Simulation summary

C impurity in GaN | HSE06 with charge correction, and PBE+U band edges corrected to HSE06 | defect level above the VBM 0.9545 eV | luminescence photon energy 1.93 eV